According to ωB97X-D3(BJ), gaseous SnH3F⁻ (doublet, anion of: fluorotrihydridotin) has a distance from the Sn centre to the nearest ligand H atom of 1.747 Å, a center-to-ligand d_max(Sn–H) of 1.852 Å, a tin–fluorine distance of 2.109 Å, a smallest F–Sn–H valence angle of 93 °, a largest angle subtended at Sn by F and H of 163 ° and a H-Sn-H bond angle (min.) of 97 °.
At the PBE0-D3(BJ) level, gaseous SnH3(OH) shows a shortest centre–ligand Sn–H bond length of 1.700 Å, a maximum centre–ligand Sn–H bond distance of 1.710 Å, a central-atom-to-ligand Sn-O distance of 1.974 Å, an intrinsic atomic orbital charge on the central Sn of 0.96 e and a Bader charge of the central Sn atom of 1.68 e.
According to ωB97X-D3(BJ), gaseous SnH3(SH)⁻ (doublet, anion of: trihydrido(sulfanyl)tin) has a distance from the Sn centre to the nearest ligand H atom of 1.748 Å, a center-to-ligand d_max(Sn–H) of 1.826 Å, a tin–sulfur distance of 2.717 Å, a H-Sn-H bond angle (min.) of 97 °, a maximum H-Sn-H angle of 101 ° and a smallest H–Sn–S valence angle of 91 °.
At the ωB97X-D3(BJ) level, gaseous SnH2(OMe)2⁻ (doublet, anion of: dihydridodimethoxotin) shows a distance from the Sn centre to the nearest ligand H atom of 1.733 Å, a center-to-ligand d_max(Sn–H) of 1.757 Å, a central atom–ligand distance d(Sn–O) of 2.129 Å, a H-Sn-H bond angle of 111 °, a smallest H–Sn–O valence angle of 91 ° and a largest angle subtended at Sn by H and O of 93 °.
At the ωB97X-D3(BJ) level, gaseous SnH2(PMe3)⁻ (doublet, in loosely held pieces, anion of: dihydrido(trimethylphosphine)tin) shows a smallest Sn–H separation of 1.798 Å and a tin–phosphorus distance of 5.120 Å.
At the ωB97X-D3(BJ) level, gaseous SnH2(OMe2)⁻ (doublet, in loosely held pieces, anion of: (dimethyl ether)dihydridotin) shows a smallest Sn–H separation of 1.797 Å and a tin–oxygen distance of 5.077 Å.